Within DFT (PBEsol), the band of the bend of GeH bonded to Ge and two Si (2 modes per cell) at the reacting site before the step GeH3* → GeH* + H2(g) (at two bonded surface atoms (Ge-GeH3 and Ge-H)) on Si(110) surface with all other sites capped by H (supercell cross-section 1.3 nm²) (remark: not checked against measurements) is found to have an IR intensity per cell with the field normal to the surface of 1.1 km/mol.